DFT results

With r²SCAN, we obtain for Cs3PO3F2 in Fmm2, #42 an electron density of states mass of 0.45 m_e, an effective density of conduction states at 300 K of 7.6e+18 per cm³, a distance to the next conduction band of 1.01 eV, a hole mass of 8.3 m_e, a hole density of states mass of 8.7 m_e and an effective density of valence states at 300 K of 6.4e+20 per cm³.
With r²SCAN, we obtain for ZnGaAl5 in P4/mmm, #123 a nearest neighbours (Zn–Al) of 2.62 Å and a nearest neighbours (Ga–Al) of 2.80 Å.